* monoclinic Ca2Sn4BiSb3 in Pm: PBEsol energy of mixing from CaSn2Bi2 and CaSn2Sb2 in the Cmcm structure -1.705 meV/atom